With r²SCAN+rVV10, we obtain for rock-salt magnesium selenide a V/N of 20 Å³ per atom. Calculations on Ti6AuPd in Pm-3 with EAM (force field) yield a V/N of 18 Å³ per atom. With DFT-PBEsol, we obtain for InAlO3 in R3m a modulus of rigidity (Hill average) of 88.55 GPa, an aggregate Young's modulus Y (VRH) of 231.1 GPa, an elastic stiffness constant C11 of 304.8 GPa, an elastic stiffness constant C12 of 158.6 GPa and an elastic stiffness constant C13 of 131.7 GPa. With MS-B86bl, we obtain for LaPt4Ag in F-43m an E_f of -0.7 eV per atom.